DFT results

At the DFT (r2SCAN) level, rhombohedral indium gallium fluoride (In3Ga2F9) (R-3c) shows a density of 4.72 g/cm³.

According to DFT (r2SCAN), hexagonal hafnium titanium nickel antimonide (Hf3Ti3NiSb2) (P-62m) has a density of 9.53 g/cm³.

According to DFT (r2SCAN), tetragonal Ba-Mg compound Ba4Mg (I4/mmm) has a density of 3.30 g/cm³.

According to DFT (r2SCAN), tetragonal Ba-In-Ga-Sn compound Ba2InGa4Sn3 (P-4m2) has a density of 6.27 g/cm³.

According to DFT (r2SCAN), tetragonal Mg-Ga compound MgGa8 (I4/mmm) (remark: elastically unstable) has a density of 6.00 g/cm³.

At the DFT (r2SCAN) level, Ba2PdGe (Amm2) shows a density of 5.80 g/cm³.

According to DFT (r2SCAN), orthorhombic Pd-Pt-Zn compound Pd3PtZn4 (Pmmm) (remark: elastically unstable) has a density of 11.5 g/cm³.

At the DFT (r2SCAN) level, NbFe4Co (F-43m) shows a density of 8.24 g/cm³.

According to DFT (r2SCAN), V (Pmma) (remark: elastically unstable) has a density of 6.32 g/cm³. In experiments on V (Im-3m), the density is 6120 kg/m³ (323 K).

According to DFT (r2SCAN), hexagonal lanthanum fluoride (LaF3) (P6_3cm) has a density of 5.95 g/cm³. When LaF3 (hexagonal, P-3c1) is measured, the density is 5.94 g/cm³.

According to r2SCAN+U, orthorhombic VSi2O6 (Pbca) has a density of 3.32 g/cm³.

According to DFT (r2SCAN), triclinic barium lanthanum gallium oxide (Ba5La3Ga4O16) (P1) has a density of 6.13 g/cm³.

According to DFT (r2SCAN), hexagonal potassium sodium rhenium oxide (K3NaRe2O9) (P6_3/mmc) has a density of 4.89 g/cm³.

According to DFT (r2SCAN), orthorhombic Ag2H2P2O7 (Fddd) has a density of 4.35 g/cm³.

According to r2SCAN+U, monoclinic strontium chromium vanadium oxide (SrCrVO5) (C2/c) (remark: elastically unstable) has a density of 4.37 g/cm³.

At the DFT (r2SCAN) level, V8Cr2Mn (C2/m) shows a density of 6.73 g/cm³.